Calculated properties

Crystal, Symmetry, System, Method, ΔE_Q(Ir) [mm/s], Electric field gradient (EFG) V_zz at iridium nuclei [×10²¹ V/m²], η_Q(Ir)
CaIr3Sn2, P6/mmm, iridium-193 Mössbauer spectra, DFT (r2SCAN), 1.44, 9.32, 0.18